Computed values

According to DFT (r2SCAN), neutral P_Al (next to 2 As and 2 P) in Al4PAs2Sb in Amm2, no. 38 (32-atom supercell, referenced to the pure elements) has a defect formation energy of 3.16 eV.
At the SG4 level, Ca3PdAl3Ge2 in P-62m, no. 189 shows a volume of 20.0 Å³/atom.
At the PET-OMAD-S (machine-learned potential) level, Y6Ag4AlGa in C2/m, no. 12 shows a bulk modulus of 68 GPa.
According to rev-vdW-DF2, Ta2Al in I4_1/amd, no. 141 has a density of states within about 0.4 eV of the Fermi level of 0.529 states/eV per atom.